La5YIn6 in Immm; MS-PBEl (remark: doubtful: it includes the strain energy of another functional's geometry); formation energy from the elements -0.59 eV per atom